First-principles data

1. Al4P2AsSb (Pmm2), +0.5% uniaxial strain along [100]: GGA-PBE volume 24 Å³/atom
2. cubic In₃GaAs₄ (#215): GGA-PBE volume 28 Å³/atom
3. Fe4Ni (Fmmm), +2% biaxial strain in the (001) plane: GGA-PBEsol lattice constant a 2.894 Å, lattice constant b 3.982 Å, lattice constant c 19.25 Å, density 8.448 g/cm³, mean distance to the nearest neighbour 2.404 Å, shortest distance from Ni to its first shell of neighbours 2.400 Å
4. rhombohedral ScGaN₂ (#166), +1.5% [0001] uniaxial strain: MACE-MPA-0 (machine-learned potential) energy relative to the unstrained cell 2.522 meV/atom, uniaxial stress, positive in tension 5.085 GPa